First-principles data

## splitting of Zr(OH)₃-OZr(OH)₃ (model cluster for ZrO₂) at its Zr–O bond by the HF₂⁻ anion together with the NH₄⁺ cation in aqueous medium, 3 additional explicit water molecules, 1 M preassociated etchant, incoming ligand binds to the metal first
ωB97M-V/SMD//B3LYP-D4 results
remark: this method missed its lab check; the change with temperature is unreliable; the metal has fewer neighbors than in many solids, so may react far more easily than its film; the metal may hold too few waters; ωB97M-V's barriers on metals are below measured ones; forms with a further bridge, which can be much lower, were left out
Gibbs energy of activation at 80 °C taken as the largest increase from the reactants or any preceding minimum: 47.2 kJ mol⁻¹
log₁₀(k_TST/s⁻¹) per bond (80 °C, [preassociated etchant] = 1 M): 5.9

## SiH₂Cl₂* dissociation into SiH₂Cl* and Cl* on Si-terminated NbSi₂(101̄2) with 16.9 preadsorbed Nb atoms per nm², 1.53 nm² of surface per periodic cell
harmonic transition-state theory on RPBE//rev-vdW-DF2 results
remark: the layer has a lower arrangement that the search missed; the surface itself rearranges; the layer is metastable; further bonds break past the saddle
base-10 logarithm of the reactive sticking coefficient at 300 °C: 0.0

## freestanding (110)-oriented rutile GeO₂ (P42/mnm) film 6 cation layers thick, 2×1 cell, bare, doped with 2 N for O and 1 O vacancy per 36 Å² cell, dopants in the outermost cation layer
r2SCAN+rVV10 results
remark: not checked against measurements
mean Δ bond vector, doped vs undoped, in cation layer 1 from the dopant-side face: 0.39 angstrom
mean Δ bond vector, doped vs undoped, in cation layer 2 from the dopant-side face: 0.06 angstrom
mean Δ bond vector, doped vs undoped, in cation layer 3 from the dopant-side face: 0.02 angstrom
mean Δ bond vector, doped vs undoped, in cation layer 4 from the dopant-side face: 0.01 angstrom
mean Δ bond vector, doped vs undoped, in cation layer 5 from the dopant-side face: 0.00 angstrom
mean Δ bond vector, doped vs undoped, in cation layer 6 from the dopant-side face: 0.00 angstrom

## amorphous oxide with a metal composition of In:Ga:Zn = 1:4:1, O atom (neighbours Ga at 1.86 Å (which has 4 O), Ga at 1.96 Å (3 O), In at 2.14 Å (6 O); 2.28 Å from the defect) at an O vacancy (charge 0; the missing O was bonded to 3 Ga; nearest metals Ga at 1.2 Å, Ga at 1.7 Å, Ga at 3.0 Å, Zn at 3.1 Å and Ga at 3.5 Å), broadening width 1 eV, energies corrected to reproduce the experimental peak in ZnO
r2SCAN with a full core hole results
remark: not checked against measurements; a learned potential made the glass
oxygen K-edge photoabsorption cross section at peak 1 of 3: 1.36 Mb
cross section at the 2nd of 3 maxima in the O K-edge NEXAFS: 0.75 Mb
maximum cross-section of the 3rd of 3 peaks in the O K-edge absorption spectrum: 0.46 Mb

## alpha-quartz SiO2 in P3221, Al on Si's site next to interstitial K, in its lowest form at each charge
HSE results
remark: not checked against measurements
(+1/0) charge transition level above the VBM: 0.55 eV

## VN in P-6m2, Cl migration by the interstitial mechanism, at rest Cl takes a site of N and pushes that atom out
r²SCAN results
remark: not checked against measurements; the lowest interstitial has a host atom off its site, which may take a high barrier to reach; in the undisturbed crystal it would dissolve less, bind to vacancies much more strongly and perhaps move faster; the small cell strains the interstitial, raising its energy; the small cell strains the saddle, raising its energy; a lower path may have been missed
migration barrier for 3D diffusion without ZPE correction: 5.26 eV
activation barrier for 3D migration including zero-point vibrational energy: 5.24 eV

## near-interface V_O, SiO₂ on the polar faces of GaN, 1.2 Å into the amorphous SiO2 from interface 1, the Ga face, (0001), of GaN against SiO2, total charge 0, reaction: the O vacancy + H2 → 2 H on its cations
RPBE results
remark: one path at one site in one model; more than one step, with one saddle converged; not checked against measurements
forward energy barrier: 1.76 eV
E_TS − E_FS: 2.12 eV

## 4H-carborundum, interstitial Ru atom (Ruᵢ), 4H polytype, charge +1, spin 1/2, about Cs symmetry, nucleus: Si with 4 C at 1.88 Å, 3.76 Å from the atom with the most spin
PBEsol on HSE06 geometries results
Voronoi spin population of the atom: 0.025 electrons

## bromellite (beryllia), B–B complex (BBe–BBe), charge -2, atom: O with 1 B at 1.40 Å and 2 Be at 1.54 to 1.58 Å, 1.4 Å from the defect
r²SCAN results
remark: leaves out electrons in basins with no nucleus
ground-state q_Bader(O): -1.68 e
change in O Bader charge relative to the perfect crystal: 0.04 e

## wurtzite Al₀.₆₇Sc₀.₃₃N(0001) capacitor with Ru(0001) electrodes under short-circuit boundary conditions, 8 cation planes thick, ordered alloy with zigzag chains of the rarer cation, hcp Ru strained to fit the film, abrupt single-domain model, with 1 N added for each outermost cation at its top interface, at the top electrode
PBEsol with a finer k-mesh on r2SCAN+rVV10 geometries results
remark: the same calculation in r2SCAN+rVV10 missed its lab check; includes any change in the interface's bonding
electron barrier with polarization pointing away from the electrode minus that with it pointing toward the electrode: 0.41 eV

## gallium(III) nitride (GaN), Sn–vacancy complex (SnGa–VN), lowest-energy configuration for each charge state
HSE results
remark: not checked against measurements
lowest eigenvalue of the elastic dipole tensor in charge state 0 (positive for lattice expansion): -1.8 eV
intermediate eigenvalue of the elastic dipole tensor in charge state 0 (positive for lattice expansion): 2.0 eV
largest principal value of the elastic dipole tensor in charge state 0 (positive for lattice expansion): 15.7 eV

## TiSi₂O₆ in the amorphous state, one CO molecule, at one cell's bottleneck, in a ring of 3 Ti, 4 Si and 7 O atoms, centred 1.93 Å from the nearest atom of the undisturbed glass, closest contact C to O 2.40 Å, at the transition state
r2SCAN+rVV10 results
remark: a learned potential made the glass
total Bader charge of the molecule: -0.02 e
molecular bond length d: 1.138 angstrom
maximum atomic displacement of the glass: 0.47 angstrom
distortion energy of the glass matrix: 0.43 eV

## [WOF₅]²⁻(aq), octahedral, one unpaired electron
ωB97M-V/SMD//B3LYP-D4 with no outer waters results
HOMO energy level (E_HOMO): -7.112 eV
E_LUMO (possibly a diffuse state): 1.133 eV
implicit solvation energy: -836.4 kJ mol⁻¹
dipole moment about the center of mass: 0.99 D

## atomic N adsorbed on bare Si(111), with adatoms and rest atoms (2×2), adsorbate loading of 0.65 per nm²
HSE06-D3//r2SCAN+rVV10 results
remark: the same calculation in r2SCAN+rVV10 missed its lab check
adsorption energy (negative if bound): -5.19 eV
E_ads (vs. ½ N₂): -0.28 eV

## zinc-blende GaAs in F-43m, Ga on As's site next to interstitial H, net spin 0 μB at charge +1 and 1 μB at charge 0
DD-r2SCAN results
remark: the spin is unsure; such values missed their lab check
photon energy of vertical emission on electron capture at charge +1, if radiative: 0.83 eV
vertical valence-band-to-defect transition energy, initial charge +1: 0.52 eV

## bixbyite indium sesquioxide in No. 206, Co on the In site (CoIn), In sublattice position coordinated by 6 O atoms, mean separation 2.18 Å, total spin magnetization 4 μB (charge state 0), 3 μB (charge state -1)
HSE06 + one-dimensional multiphonon theory results
remark: the carrier changes its orbital on the way; a real capture probably passes through an excited state; the host also self-traps holes; from an extrapolated curve; other routes probably dominate; such values missed their lab check badly, and real capture can be far faster
hole capture cross section by direct multiphonon emission at 300 K for the defect in charge state -1: 1.1e-16 cm²
hole capture cross section by direct multiphonon emission at 150 K for the defect in charge state -1: 5.1e-17 cm²
hole capture cross section by direct multiphonon emission at 450 K for the defect in charge state -1: 3.7e-16 cm²
direct multiphonon hole capture coefficient at 300 K for the defect in charge state -1: 5.9e-10 cm³/s
local Arrhenius activation energy of the cross-section for capturing a hole at charge -1, near 300 K: 0.06 eV